{"formula": "MgZnAsF", "sg": "P3m1", "case": "at 6 GPa", "xc": "DFT (PBEsol)", "lattice parameter along the a axis [Å]": 4.358, "c-axis lattice parameter [Å]": 4.444, "mass density [g/cc]": 4.171, "average nearest-neighbor distance ⟨dNN⟩ [Å]": 2.157, "shortest F–neighbor distance in the first coordination shell [Å]": 2.095, "longest F bond length in the first coordination shell [Å]": 2.095}
{"formula": "HfSiO4", "sg": "Cmmm", "xc": "DFT (PBEsol)", "hole effective mass (harmonic mean over directions) [m_0]": 1.645}
{"formula": "SrFeCO2", "sg": "P4/mmm", "case": "+2.4% isotropic strain within the (100) plane", "xc": "r2SCAN meta-GGA", "D(E) averaged from about 0.2 eV below to about 0.2 eV above EF [states/eV per atom]": 0.243, "DOS spin polarization near EF [%]": 6.33, "maximum local spin moment [Bohr magnetons]": 2.915}
{"formula": "VAsBr", "sg": "P3m1", "case": "uniaxial [1-100] strain of +1%", "xc": "PBE+D3(BJ)", "average strain perpendicular to the loading direction [%]": -0.232}
{"formula": "Mn2Cr3FeO8", "sg": "R-3m", "xc": "PBE+U", "V/N [Å³/atom]": 11.4}
{"formula": "CdSnTe2", "sg": "P-6m2", "xc": "rVV10", "V/N [Å³/atom]": 41.2}
{"formula": "PbZnSe2", "sg": "P3m1", "xc": "PET-MAD-S 1.6 (machine-learned potential)", "lowest Γ-point phonon frequency excluding acoustic modes (imaginary reported as negative) [cm-1]": 21.12}
{"formula": "In3GaSe4", "sg": "I-42m", "case": "+1% biaxial strain in the (001) plane, other dimensions held", "xc": "CHGNet 0.3.0 (machine-learned potential)", "strain energy [meV atom⁻¹]": 0.672, "direction-averaged in-plane stress σip (positive for tension) [GPa]": 0.338}
{"formula": "Fe2AsCl", "case": "isolated sheet", "xc": "DFT (PBEsol)", "D(E) averaged from about 0.2 eV below to about 0.2 eV above EF [states/eV per atom]": 0.457, "DOS spin polarization near EF [%]": 38.36, "maximum local spin moment [Bohr magnetons]": 2.271}
{"formula": "NbCrN2", "sg": "P3m1", "xc": "DFT (PBE)", "magnetization M [μ_B/atom]": 0.35}
{"formula": "KCdSb", "sg": "P4/nmm", "case": "-2% isotropic strain within the (001) plane", "xc": "DFT-LDA", "remark": "doubtful: the k-mesh, or the interpolation on it, may be too coarse", "lowest Γ-point phonon frequency excluding acoustic modes (imaginary reported as negative) [cm-1]": 27.48}
{"formula": "C", "sg": "Fd-3m", "case": "+5.4% shear strain between [110] and [001]", "xc": "DFT (PBEsol)", "strain energy [meV atom⁻¹]": 29.52, "shearing stress [GPa]": 31.11}